Computed values

| compound | system | theory | remark | result |
|---|---|---|---|---|
| O vacancy with 2 N in place of 2 O beside it near the interface of amorphous Al2O3 on amorphous SiO2 | in the amorphous Al2O3, 0.6 Å away from interface 1 | HSE | one site in one model; shallow levels aren't counted; involves a charge at which two N have bonded as N2 or its anion; the defect moves or rebonds away from this site; includes a wider rearrangement of the stack | stable charge state at the a-Al2O3 VBM 3 e; stable defect charge for the Fermi level at the bottom of the conduction band of amorphous Al2O3 -2 e |
| CH3CH(CH3)CH(CH3)CH3 adsorbate on the Al/Ru-terminated RuAl(110) facet | - | detailed balance with unit sticking on rev-vdW-DF2 | this method missed its lab check on binding energies | common logarithm of the desorption rate coefficient k_des in s⁻¹ at 200 °C 8.4; common logarithm of the desorption rate coefficient k_des in s⁻¹ at 300 °C 9.8; common logarithm of the desorption rate coefficient k_des in s⁻¹ at 400 °C 10.7 |
| bare rutile TiO2(110) | ordered monolayer of the alcohol C10H5F17O (R-OH → RO* + H*, R = 1H,1H,2H,2H-perfluorodecyl, H* on a surface anion), 3.49 molecules per nm², 2 per cell | optB88-vdW on rev-vdW-DF2 geometries | this kind of calculation missed its lab check; sensitive to the slab's thickness; such changes were mostly too negative; protons moved, so the layer isn't quite the equation's product | work function change upon coating (vacuum level shift, no band bending) -0.17 eV |
| the reactant complex of the gas-phase oxidative addition Rh(CH2CHCH2)(CO) + N2H4 → Rh(CH2CHCH2)(NH2)2(CO) | singlet | ωB97X-D3(BJ) | - | entropy relative to the separated reactants at 298 K and 1 bar -162.1 J/(mol K); Hirshfeld partial charge summed over the first reactant's atoms -0.19 e |